crystal  symmetry  case  method  remark  result
Ti5ZnAl2  C2/m  Cd substituting for Al, 1 in 8  r2SCAN meta-GGA  -  substitutional energy 1.12 eV
Ru₂RhAl₃  P4/mmm  -  HISS+SOC  -  theoretical band gap 0.00 eV
TeSe2  C2  neutral Te interstitial, 24-atom cell  HSE06+D3(BJ)  -  theoretical largest eigenvalue gap in the neighborhood of the Fermi level 0.910 eV; theoretical ε(lowest unoccupied) − ε(highest occupied) 0.910 eV
(101̄1)-oriented Ir₄Rh surface  R3̄m  slab thickness = 7.0 Å  vdW-DF-C09  -  density of states within about 0.2 eV of the Fermi energy 1.351 states/eV per atom
CaCuAl  Pnma  -  GGA-PBEsol  -  bulk elastic modulus 63 GPa
(111)-oriented Mg₃Ga surface  Pm3̄m  slab thickness = 12.5 Å  HSE06 hybrid DFT  -  theoretical band gap 0.00 eV
(110)-oriented WPt₂Ni₂ surface  C2/m  slab thickness = 9.5 Å  r2SCAN meta-GGA  -  surface formation energy 2.73 J/m2
Al3InBr12  C2  -  PBEsol+D3  doubtful: it includes the strain energy of another functional's geometry  formation energy referenced to the C2/m phases of InBr₃ and AlBr₃ 4.347 meV atom⁻¹
Sr2Sc2O5  C2/m  -  BLYP  -  harmonic average of the effective mass of holes over crystal directions 1.462 mₑ
SrNiGe₂  P2/m  neutral interstitial Ni, relative to the pure elements, supercell of 32 atoms  HSE06 hybrid DFT  doubtful: it includes the strain energy of another functional's geometry  formation enthalpy 0.78 eV
Ga₃AlPN₂As  Pm  -  evGW0@r2SCAN  -  theoretical band gap 0.86 eV
LaNi2BiSb  P4/nmm  (100) surface, 9.1 Å film  r2SCAN meta-GGA  -  average distance from each atom to its closest neighbor 2.597 angstrom; height difference between the highest and lowest nuclei in the film 7.644 angstrom; minimum atomic pair distance r_min 2.506 angstrom
In3Al3P5Sb  P3m1  Ge substituting for Al (site 2 of 3), 1 in 12  DFT-LDA  doubtful: it includes the strain energy of another functional's geometry  substitutional energy 1.60 eV
(101)-oriented Ti₅AlPb₂ surface  I4/mcm  slab thickness = 11.6 Å  GGA-PBEsol  -  WF 3.90 eV
(010)-oriented TiNbMoCo surface  Imm2  slab thickness = 6.4 Å  HSE06 hybrid DFT  -  WF 4.36 eV
HfZr5GaSb2  Amm2  -  GGA-PBEsol  -  bulk elastic modulus 124 GPa